DFT results

Formula  Space group  System  Method  Remark  Result
Cu3AsSeS3  Ama2  -  DFT-r2SCAN  -  density of states within about 0.4 eV of the Fermi level 0.220 states/eV per atom; energy relative to the Cm order 3.277 meV/atom
MnFeSn  Pnma  -3.6% biaxial strain in the (001) plane  optPBE-vdW  -  density of states within about 0.4 eV of the Fermi level 0.837 states/eV per atom; spin polarisation near the Fermi level -32.36 %; largest spin moment on one atom 2.561 μB
Hf₄NbS₈Te₂  P3m1  -1% uniaxial strain along [11-20]  r2SCAN+rVV10  -  volume 23 Å³ per atom
Pd₃Cd  Pm-3m  -  PET-OMAD-S (machine-learned potential)  -  shear modulus (Hill average) 37.63 GPa; Young's modulus (Hill average) 104.6 GPa; elastic constant C11 175.5 GPa; elastic constant C12 148.4 GPa; elastic constant C44 72.41 GPa; Poisson's ratio (Hill average) 0.389
Ba3HfGeO7  I4mm  -  MACE-MPA-0 (machine-learned potential)  without LO-TO splitting  top optical phonon 618 cm⁻¹
VCrP  P-31m  -  DFT-r2SCAN  -  density 5.231 g/cm³; mean distance to the nearest neighbour 2.200 Å; lattice constant a 5.521 Å; lattice constant c 9.660 Å; mean distance from the P site to its 6 nearest neighbours 2.322 Å
Ca₂TeF₂  P-3m1  -1.5% biaxial strain in the (11-20) plane, other dimensions held  DFT-PBEsol  doubtful  hole mass (harmonic mean over directions) 0.575 m_e
FeSnAl  I4mm  -  DFT-r2SCAN  -  elastic constant C12 91.26 GPa; elastic constant C13 105.9 GPa; elastic constant C33 166.1 GPa; elastic constant C44 93.98 GPa; largest spin moment on one atom 1.395 μB; Poisson's ratio (Hill average) 0.290